Calculated properties

According to DFT-r2SCAN, ordered Hf0.75Zr0.25C (R-3m) has a crystal density of 11.08 g/cm³, an E_hull (compound itself excluded from the hull) of 2 meV/atom, an E_coh per atom of 7.97 eV/atom and a density of states at the Fermi energy of 0.12 per eV per atom.

According to DFT-r2SCAN, AlF5Sn (P2_1/c) has a crystal density of 4.25 g/cm³, an E_hull (compound itself excluded from the hull) of 20 meV/atom and an E_coh per atom of 4.83 eV/atom.

At the DFT-r2SCAN level, CNNb3 (Fddd) shows a crystal density of 7.92 g/cm³, an E_hull (compound itself excluded from the hull) of 69 meV/atom, an E_coh per atom of 7.18 eV/atom and a density of states at the Fermi energy of 0.44 per eV per atom.

At the DFT-r2SCAN level, Sc4S3 (Cmmm) shows a crystal density of 3.41 g/cm³, an E_hull (compound itself excluded from the hull) of 11 meV/atom and a density of states at the Fermi energy of 0.47 per eV per atom.

At the DFT-r2SCAN level, Tl3AlF6 (thallium hexafluoroaluminate) (R-3) shows a crystal density of 7.28 g/cm³ and an E_coh per atom of 4.23 eV/atom.

At the DFT-r2SCAN level, NiPSi (P2_13) shows a crystal density of 4.67 g/cm³, an E_hull (compound itself excluded from the hull) of 269 meV/atom, an E_coh per atom of 4.37 eV/atom and a density of states at the Fermi energy of 0.59 per eV per atom.

According to DFT-r2SCAN, tolbachite (copper(II) chloride) has a crystal density of 3.25 g/cm³, an E_hull (compound itself excluded from the hull) of -152 meV/atom and an E_coh per atom of 2.92 eV/atom. In experiments on it, the density is 3.4 g/cm³ (tolbachite) and the cohesive energy is 192.4 kcal/mol (298 K).

At the r2SCAN+U level, O1-nickel dioxide shows a crystal density of 4.89 g/cm³ and an E_hull (compound itself excluded from the hull) of 144 meV/atom.

At the DFT-r2SCAN level, BaCa3Sc2Ta2O12 (Pn-3) shows a crystal density of 5.89 g/cm³, an E_hull (compound itself excluded from the hull) of 24 meV/atom and an E_coh per atom of 6.79 eV/atom.

At the DFT-r2SCAN level, BaLaO6ScZr (Pmc2_1) shows a crystal density of 6.00 g/cm³, an E_hull (compound itself excluded from the hull) of 29 meV/atom and an E_coh per atom of 6.96 eV/atom.

At the r2SCAN+U level, CdMn7O12 (Im-3) shows a crystal density of 5.68 g/cm³, an E_hull (compound itself excluded from the hull) of 30 meV/atom and a density of states at the Fermi energy of 0.12 per eV per atom.

According to DFT-r2SCAN, Hg3PbTl4 (Im-3m) has a crystal density of 11.71 g/cm³, an E_hull (compound itself excluded from the hull) of 16 meV/atom, an E_coh per atom of 1.57 eV/atom and a density of states at the Fermi energy of 0.43 per eV per atom.

At the r2SCAN+rVV10 level, Rb2MgI2Cl2 (I4/mmm) shows a crystal density of 3.73 g/cm³, an E_hull (compound itself excluded from the hull) of -7 meV/atom and an E_coh per atom of 3.21 eV/atom.

According to r2SCAN+rVV10, Cu2Te4W (I-42m) has a crystal density of 7.01 g/cm³, an E_hull (compound itself excluded from the hull) of 34 meV/atom and an E_coh per atom of 3.87 eV/atom.

According to DFT-r2SCAN, Cs2PbGe (I41/a) has a crystal density of 5.18 g/cm³, an E_hull (compound itself excluded from the hull) of 8 meV/atom and an E_coh per atom of 2.37 eV/atom.

According to r2SCAN+rVV10, O3PbPo (Pna2_1) has a crystal density of 9.32 g/cm³, an E_hull (compound itself excluded from the hull) of 40 meV/atom and an E_coh per atom of 3.98 eV/atom.

At the r2SCAN+U+rVV10 level, CoKO2 (I-42d) shows a crystal density of 3.73 g/cm³ and an E_hull (compound itself excluded from the hull) of 23 meV/atom. Experiment gives CoKO2 (tetragonal, P4/nmm) a density of 3.65 g/cm³ (powder, directly measured, not X-ray density).

According to DFT-r2SCAN, BiCaO6ScTi (R3) has a crystal density of 5.79 g/cm³ and an E_coh per atom of 6.00 eV/atom.

At the r2SCAN+rVV10 level, GaI3InTl (P2_1/m) shows a crystal density of 5.98 g/cm³, an E_hull (compound itself excluded from the hull) of 47 meV/atom and an E_coh per atom of 2.56 eV/atom.

At the DFT-r2SCAN level, O12Sb5Y3 (I-43m) shows a crystal density of 5.65 g/cm³, an E_hull (compound itself excluded from the hull) of -42 meV/atom and an E_coh per atom of 5.37 eV/atom.

According to r2SCAN+rVV10, P2SrTh (R-3m) has a crystal density of 5.77 g/cm³ and an E_coh per atom of 5.47 eV/atom.

At the DFT-r2SCAN level, LaO3 (Cmcm) shows a crystal density of 5.76 g/cm³, an E_hull (compound itself excluded from the hull) of 59 meV/atom and an E_coh per atom of 5.42 eV/atom.

At the DFT-r2SCAN level, LiMn3Te4 (Pm-3m) shows a crystal density of 5.85 g/cm³, an E_hull (compound itself excluded from the hull) of 88 meV/atom, an E_coh per atom of 3.13 eV/atom and a density of states at the Fermi energy of 0.22 per eV per atom.

According to DFT-r2SCAN, AlCr2Ga2La3O12 (I-42d) has a crystal density of 5.82 g/cm³, an E_hull (compound itself excluded from the hull) of 32 meV/atom and an E_coh per atom of 6.09 eV/atom.

According to DFT-r2SCAN, Au3Ba2Zn (Fmmm) has a crystal density of 9.14 g/cm³, an E_hull (compound itself excluded from the hull) of -1 meV/atom, an E_coh per atom of 3.35 eV/atom and a density of states at the Fermi energy of 0.67 per eV per atom.

According to rev-vdW-DF2, Sr2Te5Cl2 (P-4m2) has a crystal density of 5.04 g/cm³, an E_hull (compound itself excluded from the hull) of 193 meV/atom and a density of states at the Fermi energy of 0.33 per eV per atom.

At the DFT-r2SCAN level, La3Pt4 (R-3) shows a crystal density of 12.19 g/cm³, an E_hull (compound itself excluded from the hull) of -5 meV/atom, an E_coh per atom of 6.16 eV/atom and a density of states at the Fermi energy of 0.47 per eV per atom.

According to r2SCAN+rVV10, beta-In2Se3 (R-3m) has a crystal density of 6.09 g/cm³, an E_hull (compound itself excluded from the hull) of 14 meV/atom and an E_coh per atom of 3.34 eV/atom. Experimentally, In2Se3 (hexagonal) has a density of 5.8 g/cm³ (298 K). Experimentally, In2Se3 (phase not stated) has a cohesive energy of 3.05 eV per atom (heats of formation).

According to r2SCAN+rVV10, Se6Si2SnZr (R3) has a crystal density of 4.72 g/cm³, an E_hull (compound itself excluded from the hull) of 30 meV/atom and an E_coh per atom of 4.29 eV/atom.

At the DFT-r2SCAN level, C3MgW2 (C2/m) shows a crystal density of 11.38 g/cm³, an E_coh per atom of 6.62 eV/atom and a density of states at the Fermi energy of 0.27 per eV per atom.

According to DFT-r2SCAN, Cu3Ag6Zn2Si2 (I-43m) has a crystal density of 8.73 g/cm³, an E_hull (compound itself excluded from the hull) of 164 meV/atom, an E_coh per atom of 3.05 eV/atom and a density of states at the Fermi energy of 0.31 per eV per atom.

At the DFT-r2SCAN level, CrNbO4 (chromium niobate) (P2/c) shows a crystal density of 4.83 g/cm³, an E_hull (compound itself excluded from the hull) of 48 meV/atom and an E_coh per atom of 6.22 eV/atom.